Computed values

## Pb3Mg2Sn3S8 in Cm
r²SCAN results
remark: doubtful: it includes the strain energy of another functional's geometry
formation energy: -0.76 eV atom⁻¹

## HfFe2Ni3 in Imm2, no. 44
LDA results
remark: doubtful: it includes the strain energy of another functional's geometry
formation energy: -0.23 eV atom⁻¹

## Y3Al2S6 in C2/m, no. 12
HSE results
remark: doubtful: it includes the strain energy of another functional's geometry
formation energy: -1.57 eV atom⁻¹

## Pb3S2Se in Immm
LAK results
remark: doubtful: it includes the strain energy of another functional's geometry
formation energy: -0.75 eV atom⁻¹

## LaRuSn3 in I4mm, no. 107
r²SCAN results
formation energy: -0.52 eV atom⁻¹

## BaIrGeO6 in P312, no. 149
HSE results
remark: not the ground state; doubtful: it includes the strain energy of another functional's geometry
formation energy: -1.53 eV atom⁻¹

## CuPSe in Pnma, no. 62
r2SCAN+SOC results
remark: doubtful: it includes the strain energy of another functional's geometry
formation energy: -0.19 eV atom⁻¹

## CrAlSe3 in Cmc2_1, no. 36, two-dimensional crystal, 1 ML
HSE results
remark: doubtful: it includes the strain energy of another functional's geometry
formation energy: -0.94 eV atom⁻¹

## IrPt in I4_1/amd, no. 141
HSE results
remark: doubtful: it includes the strain energy of another functional's geometry
formation energy: 0.07 eV atom⁻¹

## Sc4Si3GeO14 in R-3m, no. 166
GGA-PBEsol results
formation energy: -3.11 eV atom⁻¹

## Na4Al3GaP4H4 in Cm
GGA-PBEsol results
formation energy: -0.43 eV atom⁻¹

## MgSc2Au in P4/mmm, no. 123
r²SCAN results
formation energy: -0.49 eV atom⁻¹

## Y3Pd2Sn3 in P-62m
r2SCAN+SOC results
remark: doubtful: it includes the strain energy of another functional's geometry
formation energy: -0.89 eV atom⁻¹

## Mg2Cd2ZnS5 in Imm2, no. 44
MACE-MPA-0+D3(BJ) (machine-learned potential) results
formation energy: -1.04 eV atom⁻¹

## Sn4PtS3Se7 in Cm, no. 8, two-dimensional crystal, 1 ML
SCAN+rVV10 results
remark: doubtful: it includes the strain energy of another functional's geometry
formation energy: -0.36 eV atom⁻¹

## Ba2PbBr3I3 in P-62m
r2SCAN-L results
formation energy: -1.93 eV atom⁻¹

## ScZr5N6 in C2/m
HSE results
remark: doubtful: it includes the strain energy of another functional's geometry
formation energy: -1.91 eV atom⁻¹

## YSc6N7 in Immm, no. 71
GAM results
formation energy: -1.23 eV atom⁻¹

## VSnS4 in Pmn2_1, no. 31
LDA results
remark: doubtful: it includes the strain energy of another functional's geometry
formation energy: -0.67 eV atom⁻¹

## SrCa3Au2Zn6 in Pm, no. 6
PET-OMat-S (machine-learned potential) results
formation energy: -0.45 eV atom⁻¹

## SrZn3 in R-3m
HSE results
remark: doubtful: it includes the strain energy of another functional's geometry
formation energy: -0.19 eV atom⁻¹

## V2Ru in P-3m1, no. 164
GGA-PBEsol results
formation energy: -0.31 eV atom⁻¹

## BaSnPbTe3 in C2/m
PET-MAD-S 1.6 (machine-learned potential) results
formation energy: -0.95 eV atom⁻¹

## Magnéli phase Ti6O11 in P-1
GGA-PBEsol results
remark: doubtful
formation energy: -3.10 eV atom⁻¹
lab value: formation enthalpy -5248.1 kJ/mol, or -3.1996 eV/atom (298 K)